Simulation summary

LDA predicts that a (1 1 1) slab of cubic ordered Mg2Si0.25Sn0.75 (Pm-3m) (7.7 Å film) has a calculated E_gap of 0.42 eV. r²SCAN gives germanium on the indium site (6-fold site) in tetragonal In3S4 (I4_1/amd) (1 in 12) a lattice parameter a of 7.809 Å, a c of 10.99 Å, an average nearest-neighbor distance at the 6-coordinate dopant site of 2.714 Å and an atomic volume change ΔΩ/Ω0 of -0.631 %. HSE06 gives CsKTl2Se4 (I422) a density ρ of 5.646 g/cm3, an average nearest-neighbor distance ⟨dNN⟩ of 2.918 Å, a lattice parameter a of 8.533 Å, a c of 7.244 Å, an avg. distance from K to its 10 NNs of 3.659 Å and an avg. distance from Cs to its 10 NNs of 3.659 Å. r²SCAN gives Fe23RuSi4 (R3m) a near-Fermi-level density of states (DOS, window half-width ≈ 0.4 eV) of 0.589 states/eV per atom, a spin polarization near EF of -35.30 % and a largest local spin magnetic moment μ_spin of 2.752 μ_B. HISS+SOC gives a slab model of the (10-10) surface of NbTa2P3 (about 10 Å thick ({11-20} on the underlying hexagonal axes), with W for the outermost Ta) a calculated E_gap of 0.00 eV. r²SCAN gives neutral nickel on the copper site in monoclinic Al3Cu2NiHfSc2 (Cm) (27-atom cell) a near-Fermi-level density of states (DOS, window half-width ≈ 0.4 eV) of 0.503 states/eV per atom. HSE06 predicts that bismuth on the indium site in orthorhombic indium monosulfide (Pnnm) (12.5% Bi) has a calculated E_LUMO − E_HOMO of 0.000 eV. HSE06 gives a (0 1 0) slab of orthorhombic TiSi2C3 (Imm2) (9.6 Å film) an average nearest-neighbor distance ⟨dNN⟩ of 1.855 Å, a geometric slab thickness excluding atomic radii of 8.003 Å and a minimum interatomic distance of 1.784 Å.